Calculated properties

[rSCAN] rhombohedral HfZr4CN4 (R3m, No. 160): density of states within about 0.2 eV of the Fermi energy = 0.305 states/eV per atom
[r2SCAN] TiC (P63/mmc), +2% biaxial strain in the (10-10) plane: density of states within about 0.2 eV of the Fermi energy = 0.100 states/eV per atom
[PBE+D3(BJ)] monoclinic SnMoS4 (tin molybdenum sulfide) (Cm, No. 8), +1.6% strain along the [010] axis, no transverse cell relaxation: density of states within about 0.2 eV of the Fermi energy = 0.317 states/eV per atom, strain energy E_s = 1.855 meV per atom, uniaxial stress (tension positive) = 2.135 GPa
[PBEsol+SOC] hexagonal YSi2, under biaxial strain of +2% in the (0001) plane: density of states within about 0.2 eV of the Fermi energy = 0.593 states/eV per atom
[optB88-vdW] orthorhombic TiNiGePb (Pmn2_1, No. 31): density of states within about 0.2 eV of the Fermi energy = 0.410 states/eV per atom
[r2SCAN] orthorhombic intermetallic RuTaAg2 (Imm2, No. 44), 3 GPa: density of states within about 0.2 eV of the Fermi energy = 0.489 states/eV per atom, mean magnitude of the group velocity on the Fermi surface = 4.110 10⁵ m/s
[PBEsol] orthorhombic WC (tungsten carbide) (Cmcm, No. 63), -2.4% axial strain in the [100] direction: density of states within about 0.2 eV of the Fermi energy = 0.422 states/eV per atom, mean magnitude of the group velocity on the Fermi surface = 7.266 10⁵ m/s, strain energy E_s = 10.78 meV per atom, uniaxial stress (tension positive) = -12.41 GPa
[r2SCAN] tetragonal ordered Mg0.5Zn0.5Cu3 (P4/mmm, No. 123): density of states within about 0.2 eV of the Fermi energy = 0.275 states/eV per atom
[PBEsol] tetragonal Ca2MoFeSi2 (calcium molybdenum iron silicide) (P-4m2, No. 115), 6 GPa: density of states within about 0.2 eV of the Fermi energy = 0.689 states/eV per atom, spin polarization near the Fermi level = 28.65 %, maximum local spin moment = 2.024 Bohr magnetons
[PBE] cubic intermetallic CdIn2 (Fm-3m, No. 225): density of states within about 0.2 eV of the Fermi energy = 0.396 states/eV per atom, Voigt–Reuss–Hill shear modulus = 4.82 GPa, polycrystalline Young's modulus (Hill) = 13.76 GPa, c11 = 37.35 GPa, c12 = 28.74 GPa, c44 = 5.19 GPa
[PBEsol] W (Im-3m): density of states within about 0.2 eV of the Fermi energy = 0.466 states/eV per atom, mean magnitude of the group velocity on the Fermi surface = 8.046 10⁵ m/s
[PBEsol] orthorhombic IrMoO5 (iridium molybdenum oxide) (Amm2, No. 38), under biaxial strain of +2.4% in the (001) plane: density of states within about 0.2 eV of the Fermi energy = 0.303 states/eV per atom, strain energy E_s = 23.33 meV per atom, ⟨σ_∥⟩ (tension positive) = 12.01 GPa
[PBEsol] trigonal intermetallic CoPdNi (P3m1, No. 156): density of states within about 0.2 eV of the Fermi energy = 1.211 states/eV per atom, mean magnitude of the group velocity on the Fermi surface = 3.050 10⁵ m/s, spin polarization near the Fermi level = -71.57 %, maximum local spin moment = 1.818 Bohr magnetons
[r2SCAN] SbIn2Bi3 (P-6m2) (remark: doubtful: the k-mesh, or the interpolation on it, may be too coarse): density of states within about 0.2 eV of the Fermi energy = 0.561 states/eV per atom
[PBEsol] cubic Ba2NiMoS6 (barium nickel molybdenum sulfide) (Fm-3m, No. 225): density of states within about 0.2 eV of the Fermi energy = 0.642 states/eV per atom
[LDA] hexagonal intermetallic Ru5Rh (P-6m2, No. 187): density of states within about 0.2 eV of the Fermi energy = 0.877 states/eV per atom
[PBEsol] monoclinic Hf2TiMoC4 (hafnium titanium molybdenum carbide) (C2/m, No. 12): density of states within about 0.2 eV of the Fermi energy = 0.342 states/eV per atom
[PBEsol] hexagonal Ni3P (nickel phosphide) (P6_3/mmc, No. 194), at the lattice parameters of Ni3As: density of states within about 0.2 eV of the Fermi energy = 0.945 states/eV per atom
[LDA] CsCl-type NiGa, ε_biax = -3% in the (110) plane, all other strains zero: density of states within about 0.2 eV of the Fermi energy = 0.378 states/eV per atom, mean magnitude of the group velocity on the Fermi surface = 7.936 10⁵ m/s, strain energy E_s = 32.73 meV per atom, ⟨σ_∥⟩ (tension positive) = -16.26 GPa
[PBEsol] LiIn7 (P-6m2): density of states within about 0.2 eV of the Fermi energy = 0.416 states/eV per atom
[PBE] B2 RhAl (Pm-3m, No. 221) (remark: doubtful): density of states within about 0.2 eV of the Fermi energy = 0.276 states/eV per atom, mean magnitude of the group velocity on the Fermi surface = 4.897 10⁵ m/s
[LDA] trigonal ScGe2GaSe5 (P3m1, No. 156) (remark: doubtful): density of states within about 0.2 eV of the Fermi energy = 0.098 states/eV per atom
[revPBE] InAlSTe2, atomically thin sheet: density of states within about 0.2 eV of the Fermi energy = 0.283 states/eV per atom
[LDA (VWN)] hexagonal intermetallic NbWCo6 (P-6m2, No. 187): density of states within about 0.2 eV of the Fermi energy = 0.964 states/eV per atom